DFT results

| Formula | Case | Method | Remark | ⁶⁷Zn NQCC (C_Q) [MHz] | Asymmetry parameter of the nuclear quadrupole interaction |
|---|---|---|---|---|---|
| a-InGaZnO4 cooled at a rate of 270 × 10¹² K/s | Zn atom (bonded to 4 O; 3.18 Å from the defect) at interstitial H (charge -1; as H on metal; nearest metals In at 1.8 Å, In at 1.9 Å, In at 2.6 Å, Zn at 3.2 Å and In at 3.6 Å) | DFT-r2SCAN | such values missed their lab check; a learned potential made the glass; usually not the lowest form at this charge; the sign means little, as η is near 1 | 22.5 | 0.95 |